| crystal | space group | case | method | result |
|---|---|---|---|---|
| Cs₂PdF₆ | Fm3̄m, No. 225 | lattice fixed to that of Fr₂PdF₆ | r²SCAN | isotropic Poisson ratio (VRH) 0.287; aggregate compressional wave velocity VP 2.268 km s⁻¹; S-wave velocity of the polycrystalline material 1.240 km s⁻¹; θD^el 148.0 K |
| BaAl₂SnO₆ | P4/mmm, No. 123 | lattice fixed to that of BaTi₂SnO₆ | HSE | theoretical energy band gap 0.00 eV |